## YCuCr3O8 [P3m1]
r²SCAN results
maximum local spin moment: 2.480 μB

## SnHfSi2O8 [Pmmm, no. 47]
LDA results
conduction-band effective mass: 0.52 m₀

## ScLuTi2O6 [P-3m1, no. 164], (10-10) in-plane biaxial strain of +0.8%
PBE results
V/N: 12.2 Å³/atom

## zinc blende boron monophosphide, [111] axis strained uniaxially by -4.5%
PBEsol results
energy relative to the unstrained structure: 32.08 meV per atom
uniaxial stress (tension positive): -20.14 GPa

## GeHf5N8 [F-43m, no. 216]
LDA results
remark: doubtful
mean electronic dielectric constant ε∞: 9.406
static refractive index n(0) averaged over directions: 3.067

## BaPbSn2O6 [P4/mmm, no. 123], [110] axis strained uniaxially by -2%
PBE results
computed bandgap energy: 0.79 eV

## CdVO3 [Cmcm, no. 63]
PBE0 results
maximum local spin moment: 1.020 μB

## Re3Mn3Sn2 [Pm, no. 6]
r²SCAN results
net magnetization: 1.00 Bohr magnetons per atom

## SnSi7 [P-43m, no. 215]
PBEsol results
remark: doubtful: the gap is so narrow that the bands may be crossed or inverted
computed smallest direct gap: 0.094 eV

## In2AlNSb2 [P3m1]
PBE+D4 results
average DOS within approximately ±0.2 eV of the Fermi level: 0.207 states/eV per atom

## Mg3Zn2CdO6 [P31m]
PBEsol results
softest optical mode frequency at q = 0 (negative if unstable): 110.0 cm⁻¹

## Sb6TeSe5 [P3m1, no. 156]
PBE+D3(BJ) results
V/N: 27.5 Å³/atom

## Ba3HfTiO7 [I4mm, no. 107]
r²SCAN results
conduction-band effective mass: 0.75 m₀

## Mn6SnGeC2 [P4/mmm, no. 123]
LDA results
maximum local spin moment: 1.078 μB

## CsCl-type CuZr, [110] axis strained uniaxially by +0.5%
r²SCAN results
crystal density: 7.447 g/cm^3
average nearest-neighbour interatomic distance: 2.816 Å
shortest Zr nearest-neighbour distance: 2.816 Å
distance from zirconium to the furthest atom in its first coordination sphere: 2.823 Å
average transverse strain: -0.206 %
experimental value: unstrained CuZr (amorphous): density = 7.3 g/cm³ (metallic glass)

## HfZrSn2O8 [Cmm2, no. 35]
LDA results
conduction-band effective mass: 0.43 m₀